According to r²SCANh, CsNiC2N2Br (I4/mmm) has a highest spin moment of any atom of 1.670 μB. According to r2SCAN meta-GGA, NpOSe(100) surface (P4/nmm) (9.5 Å film) has a highest spin moment of any atom of 3.282 μB. At the r2SCAN meta-GGA level, substitutional Ti on the Bi site in Bi2S3O12 (C2/c) (1 in 4) (remark: doubtful: differences from other cells or methods may come from unequal k-meshes, smearings or other settings) shows a highest spin moment of any atom of 0.801 μB. At the r²SCAN+D3(BJ) level, a neutral N-on-Ag antisite in AgCN4H4 (P-1) (40-atom cell) (remark: doubtful: differences from other cells or methods may come from unequal k-meshes, smearings or other settings) shows a highest spin moment of any atom of 0.811 μB. According to vdW-DF2, PdCoNiRhO6 (R3) has a highest spin moment of any atom of 1.345 μB. According to DFT (PBEsol), a 2D sheet of MnMg2I6 has a highest spin moment of any atom of 4.484 μB. According to HSE06 hybrid DFT, the (10-10) surface of Cs2ScCoBr6 (P-3m1) (19.7 Å film) has a highest spin moment of any atom of 1.961 μB. At the HSE06 hybrid DFT level, the (100) surface of Sr2CuOsO6 (I4/m) (8.0 Å film) shows a highest spin moment of any atom of 0.675 μB. According to PBEsol+SOC, CuSiO3 (Pmma) (remark: not the ground state) has a highest spin moment of any atom of 0.633 μB and a max. abs. orbital moment on a single atom of 0.035 μB. According to PBEsol+SOC, the (100) surface of RbMoPO5Cl (P4/nmm) (6.5 Å film) has a highest spin moment of any atom of 0.828 μB and a max. abs. orbital moment on a single atom of 0.030 μB. At the HSE06 hybrid DFT level, ZrNb2Fe9 (R-3m) shows a highest spin moment of any atom of 2.775 μB. According to HSE06 hybrid DFT, ZnPt2Ti3 (Pmma) (remark: doubtful) has a highest spin moment of any atom of 0.707 μB. At the r²SCAN+rVV10 level, Ni4CaO8 (R-3m) shows a highest spin moment of any atom of 1.690 μB. According to DFT (PBEsol), substitutional Mo on the Si site in wurtzite-derived BeSiN2 (1 in 8) (remark: doubtful: the result may have an error that comes from the set-up or the analysis) has a highest spin moment of any atom of 1.021 μB. At the r2SCAN meta-GGA level, TiNaCs2F6(110) surface (Fm-3m) (12.3 Å film) shows a highest spin moment of any atom of 0.770 μB. At the HSE06 hybrid DFT level, CoHfSr2O6 (I4/mmm) shows a highest spin moment of any atom of 0.966 μB.